Simulation summary

According to HSE06 hybrid DFT, TlSeO₄ (R32, no. 155) has an energy of formation of -0.7 eV/atom.
At the r2SCAN meta-GGA level, SrMnF6 (R-3m) shows a theoretical least direct gap of 3.57 eV.
At the HSEsol level, CsBaTaO4 (Pnma) shows an energy of formation of -2.8 eV/atom.
According to r2SCAN meta-GGA, CaFe2O5 (C2/c) has a largest atomic moment of 3.24 μB, a magnetisation of 0.00 T and a lead of parallel spins over the best other order of -114 meV per magnetic atom.
According to HSE06 hybrid DFT, barium sulphate (BaSO₄) (I4/mmm, no. 139) has a theoretical least direct gap of 5.45 eV, a density of 1.35 g/cm³ and an energy above competing phases of 234 meV/atom. When BaSO4 (orthorhombic, Pnma) is measured, the density is 4.5 g/cm³ (298 K).
According to r2SCAN+U, Rb₃K₂Mn₃F₁₂ (P2, no. 3) has an energy of formation of -3.0 eV/atom.
According to r2SCAN meta-GGA, Ta₂VCo (Fm3̄m, no. 225) has a density of 13.10 g/cm³, an energy above competing phases of 105 meV/atom, a cohesive energy of 6.40 eV/atom and a states at Fermi level of 0.54 per eV per atom.
According to DFT (PBE), NaEu₂Cu₂P₃ (R3̄m, no. 166) has a largest atomic moment of 6.45 μB, a magnetisation of 0.90 T, a size of the spin polarisation at Fermi level of 83 % and a lead of parallel spins over the best other order of 4 meV per magnetic atom.
According to r2SCAN+rVV10, BaIn2As2 (P2/m) has a volume of 30 Å³/atom.
At the HSE06 hybrid DFT level, BeSiO₃ (Pbcm, no. 57) shows a theoretical least direct gap of 7.77 eV.
At the r2SCAN+rVV10 level, TlAu₃Se₂ (P2₁/m, no. 11) shows a density of 10.18 g/cm³, an energy above competing phases of 66 meV/atom and a cohesive energy of 3.35 eV/atom.
According to r2SCAN+rVV10, Cs₂HBr (P4/mmm, no. 123) has an energy of formation of -1.2 eV/atom.
According to r2SCAN+rVV10, KBi (P2₁/c, no. 14) has a net moment of 0.0 μB/atom.
At the r2SCAN+rVV10 level, RbLaTiO₄ (P4/nmm, no. 129) shows a bulk modulus of 100 GPa.
According to r2SCAN+D4, C12N8S2 (Cmcm) has an energy of formation of 0.4 eV/atom.
At the r2SCAN+U level, NiF3 (C2/c) shows a spin polarisation of a current along its best direction of 0.0 %, a largest altermagnetic splitting of 0.00 eV, a mean altermagnetic splitting of 0.000 eV and a lead of the best altermagnetic order over the best other of -433.4 meV per magnetic atom.
At the r2SCAN meta-GGA level, Li5NCl2 (R-3m) shows an energy of formation of -1.3 eV/atom.
According to DD-r2SCANH with spin-orbit coupling, Lu₂MgS₄ (Pnma, no. 62) has a theoretical band gap of 4.1 eV.
At the DFT (PBE) level, LuMg₃Pt₃Sn₂ (Amm2, no. 38) shows a theoretical band gap of 0.0 eV.
At the DFT (PBEsol) level, LiSmO₂ (Pnma, no. 62) (remark: 4f moments left out) shows a net moment of 0.0 μB/atom.
At the r2SCAN meta-GGA level, GdHg6Sn (Fm-3m) shows a largest atomic moment of 7.36 μB, a magnetisation of 0.46 T, a size of the spin polarisation at Fermi level of 11 % and a lead of parallel spins over the best other order of 75 meV per magnetic atom.
According to r2SCAN meta-GGA, BaAu₇As (Pmmn, no. 59) has a volume of 21 Å³/atom.
At the r2SCAN meta-GGA level, LiMoB₄ (P6/mmm, no. 191) shows a density of 4.55 g/cm³, a cohesive energy of 5.66 eV/atom and a states at Fermi level of 0.24 per eV per atom.
At the DFT (PBE) level, Cr₅Ir₂Si (Pmm2, no. 25) shows a volume of 13 Å³/atom.
At the HSE06 hybrid DFT level, FeAlSb₂O₈ (P2/m, no. 10) shows a volume of 11 Å³/atom.
According to r2SCAN meta-GGA, TaTe₂Br₆ (C2/m, no. 12) has a density of 4.23 g/cm³, an energy above competing phases of 7 meV/atom and a cohesive energy of 3.05 eV/atom.
At the r2SCAN meta-GGA level, Na₂HgF₆ (P1̄, no. 2) shows a density of 4.59 g/cm³, an energy above competing phases of 44 meV/atom, a cohesive energy of 2.74 eV/atom and a states at Fermi level of 0.58 per eV per atom.
According to r2SCAN meta-GGA, Ag₂FeO₂ (P3̄m1, no. 164) has a density of 7.55 g/cm³, an energy above competing phases of 26 meV/atom, a cohesive energy of 4.09 eV/atom and a states at Fermi level of 0.25 per eV per atom.
According to HSE06 hybrid DFT, cubic CsVF₃ has a net moment of 0.0 μB/atom.
According to r2SCAN+rVV10, Rb₂MnOsH₆ (P3̄m1, no. 164) has a largest atomic moment of 3.88 μB, a magnetisation of 0.00 T and a lead of parallel spins over the best other order of -1 meV per magnetic atom.
According to the RPA on formation and cohesion (on PBEsol's orbitals), Ti₄N₅ (C2/m, no. 12) (remark: from hcp Ti) has a formation energy by the RPA of -1.50 eV per atom.
At the r2SCAN meta-GGA level, trilithium nitride (Li₃N) (P6/mmm, no. 191) shows an energy of formation of -0.4 eV/atom. When Li3N (P6/mmm) is measured, the formation enthalpy is -164.6 kJ/mol, or -0.4265 eV/atom (298 K).